Crystal  Symmetry  System  experimental value  Method  Remark  Result
Cu4La2Ge3As  P4mm  bismuth substitutional on germanium (site 1 of 3), 1 in 9  -  SG4  doubtful: it includes the strain energy of another functional's geometry  substitution energy 1.13 eV
Nb4B2SnP  P-6m2  neutral phosphorus vacancy defect, 32-atom cell, from the pure elements  -  r2SCAN meta-GGA  -  ΔE_f 3.78 eV
Ni2PdIrSi2  P4mm  -  -  DFT-LDA  -  cell volume per atom 12.0 Å³ per atom
cubic lanthanum(III) oxide  Ia-3  tungsten substitutional on lanthanum (site 1 of 2), 1 in 16  -  r2SCAN+rVV10  -  substitution energy 7.03 eV
AuAgO3  Cc  -  -  SevenNet-l3i5 (machine-learned potential)  -  enthalpy of formation 0.00 eV per atom
vanadium disilicide  I4/mmm  lead substitutional on silicon, 1 in 18  -  DFT (PBEsol)  -  DOS near E_F (about ±0.4 eV) 0.447 states/eV per atom
LaRhGa  P4/nmm  -  -  PBEsol+DMFT  -  largest paramagnetic-state d-shell local moment at long times 0.026 μ_B; max. d-shell μ_inst 1.208 μ_B
AlPt3Ca2Ge4  P-4m2  neutral platinum vacancy defect (4-fold site), 30-atom cell, from the pure elements  -  r2SCAN+SOC  doubtful: it includes the strain energy of another functional's geometry  ΔE_f 1.88 eV
ordered Ta0.5Nb0.5N(100) surface  Imm2  4.3 Å film  -  HSE06 hybrid DFT  -  vacuum work function 4.93 eV
ordered RbI0.25Cl1.75  Amm2  -  -  r2SCAN+rVV10  doubtful  directionally averaged hole effective mass (harmonic mean) 1.337 m_0
Al2SiSe  I-42d  -  -  r2SCAN meta-GGA  -  cell volume per atom 23.4 Å³ per atom
Mg2InN  -  (11-20) film, about 8 Å thick (on the ordered crystal's own axes), with Al for the outermost In  -  DFT (PBEsol)  doubtful  DOS near E_F (about ±0.2 eV) 0.247 states/eV per atom
Hg2CuTi-type CoMn2Ge  -  magnesium substitutional on manganese (next to 4 Ge and 4 Mn), 1 in 16  -  DFT (PBEsol)  doubtful  DOS near E_F (about ±0.4 eV) 0.703 states/eV per atom; spin polarisation in the vicinity of the Fermi level 63.87 %; M_tot per cell 25 μ_B; largest local spin magnetic moment μ_spin 2.782 μ_B
Zn4MoZr  F-43m  neutral zirconium antisite on the zinc site, 24-atom cell  -  r2SCAN meta-GGA  -  average nearest-neighbor outward relaxation at the defect site 0.105 Å; largest displacement of a host atom 0.126 Å
Al9NbTi2  I4/mmm  neutral niobium antisite on the titanium site, 48-atom cell  -  DFT (PBEsol)  -  DOS near E_F (about ±0.4 eV) 0.338 states/eV per atom
ordered In0.8Al0.2Sb(100) surface  I-4m2  4.6 Å film  -  DFT (PBEsol)  -  electron affinity (EA) 3.89 eV
InCa3Na3P4  P6_3mc  lithium substitutional on sodium, 1 in 12  -  r2SCAN meta-GGA  -  a-axis length 9.360 Å; unit cell dimension c 7.098 Å; mean dopant–neighbour distance over the 6 closest atoms 2.965 Å; ΔV/V (per-atom volumes) -0.858 %
Sn3Ga3Nb10  P1  neutral niobium vacancy defect (next to 1 Ga, 2 Nb and 3 Sn), 32-atom cell  -  DFT (PBEsol)  -  DOS near E_F (about ±0.4 eV) 0.650 states/eV per atom
stannic oxide  P-3m1  freestanding sheet, 2 layers  bulk SnO2 (P42/mnm): band gap 3.47 eV (298 K)  r2SCAN+D3(BJ)  -  calculated band gap 3.03 eV
SnCoRhTi  F-43m  -  -  PET-OMat-S (machine-learned potential)  not the ground state  polycrystalline shear modulus in the Voigt-Reuss-Hill approximation 67.37 GPa; E_VRH 178.4 GPa; C11 233.5 GPa; C12 137.0 GPa; C44 84.28 GPa; ν (Hill average) 0.324
Sc3ZrSn2N2  P3m1  neutral N vacancy (next to 3 Sc and 3 Zr), 32-atom cell  -  HSEsol  -  DOS near E_F (about ±0.4 eV) 0.345 states/eV per atom
Mn5Si3-type Y5Si3  -  silver substitutional on yttrium (8-fold site), 1 in 30  -  r2SCAN meta-GGA  -  substitution energy 1.66 eV
cesium manganese trichloride  Pm-3m  iron substitutional on manganese, 1 in 8  -  HSE06 hybrid DFT  doubtful  calculated maximum gap around the Fermi energy 3.951 eV
ZrSeTe  P6_3mc  freestanding sheet, 2 layers  -  r2SCAN+D3(BJ)  -  electron affinity (EA) 4.94 eV
CoPt  P4/nmm  (100) surface, 10.7 Å film  -  HSE06 hybrid DFT  doubtful: it includes the strain energy of another functional's geometry  γ_surf 1.38 J m⁻²
zircon-type holmium orthophosphate(110) surface  -  4.9 Å film  -  r2SCAN+SOC  -  largest local spin magnetic moment μ_spin 3.810 μ_B
Sn2Si5  C2/m  neutral tin vacancy defect (next to 3 Si and 1 Sn), 42-atom cell  -  r2SCAN meta-GGA  -  average nearest-neighbor outward relaxation at the defect site -0.391 Å; largest displacement of a host atom 0.613 Å
Ti5PtZn2  I4/mmm  (100) surface, 7.6 Å film  -  DFT (PBEsol)  -  mean NN distance 2.637 Å; extent of the slab's atomic coordinates along the surface normal 5.881 Å; min. internuclear distance 2.505 Å
KAg2PSe4  I-42m  (100) surface, 10.3 Å film  -  r2SCAN meta-GGA  -  electron affinity (EA) 3.48 eV
FeCo3Si4  R3  Ge substituting for Si (next to 6 Co, 1 Fe and 6 Si), 1 in 16  -  r2SCAN meta-GGA  -  substitution energy 0.97 eV
TiCu2Te3  -  iodine substitutional on tellurium (next to 3 Cu and 2 Ti) in a sheet, 5.56% I  -  DFT (PBEsol)  doubtful  vacuum work function 4.20 eV
K3H2F  Immm  selenium substitutional on fluorine, 1 in 5  -  PBEsol+D3(BJ)  -  M_tot per cell 1 μ_B; largest local spin magnetic moment μ_spin 0.558 μ_B